First-principles data

MoCo7 in P-6m2 / LDA / magnetic moment 0.77 μB/atom
KMoBr₆ in R-3m, rhombohedral, using the RbMoBr₆ cell parameters / AM05 / magnetic moment 0.12 μB/atom
Rh₅Fe in P4/mmm, tetragonal / WC (remark: not the ground state) / magnetic moment 0.39 μB/atom
H₄CrNBr₃ in P6₃, hexagonal / r2SCAN-L / magnetic moment 0.44 μB/atom